When an O atom (bonded to 2 In and 2 Zn; to 3 In and 2 Zn without the defect; 3.05 Å from the defect) at an O vacancy (charge +2; the missing O was bonded to 3 In and 1 Zn; nearest metals In at 2.3 Å, In at 2.3 Å, Zn at 2.5 Å, In at 2.5 Å and Ga at 3.4 Å) in amorphous InGaZnO_x (In/Ga/Zn molar ratio 3/2/1) is calculated with LAK on r²SCAN geometries (remark: such values missed their lab check; a learned potential made the glass; includes a lasting rearrangement of the glass), the ¹⁷O quadrupolar coupling constant C_Q is -3.50 MHz.